formula; symmetry; theory; remark; calculated bandgap energy [eV]
Sr2ZnSnO5; Cmc21; HSE; -; 3.46
double perovskite Sr₂GdTaO₆; -; HSE; -; 5.29
Cs1 Hg1 S2 Tl1; P2/c, no. 13; HSE; -; 2.00
H1 I3 Li1; P1̄, no. 2; HSE; -; 2.48
C₄H₁₂Co₂N₂O₈P₂; P1̄, no. 2; HSE; -; 5.14
Li3 Pa1 Te6 Ti2; C2/m, no. 12; HSE; -; 0.92
Rh2 Si2 Sm1; I4/mmm, no. 139; r²SCAN; 4f levels left out; 0.00
Cu1 Pt1 Se3; C2/m, no. 12; HSE; -; 0.00